CsAgRuCl6 (space group C2) by HSE06 -> calculated band gap 1.54 eV
rhombohedral ZnPtCo2Sc4 (space group R-3m) by r2SCAN -> calculated band gap 0.00 eV
CsMg4Mn6O15 (space group Im-3m) by HSE06 -> calculated band gap 0.00 eV
monoclinic RbMgC2O6 (space group C2/c) by HSE06 -> calculated band gap 0.19 eV
cubic PaAlBa2O6 (space group Fm-3m) by HSE06 -> calculated band gap 5.13 eV
rhombohedral Nb3UCs2O12 (space group R-3m) by HSE06 -> calculated band gap 0.14 eV
rhombohedral BaHgSe2O8 (space group R-3) by HSE06 -> calculated band gap 3.97 eV
tetragonal CdSe (space group I4/m) by HSE06 -> calculated band gap 1.69 eV; vs observed: CdSe (hexagonal, P63mc): band gap 1.7 eV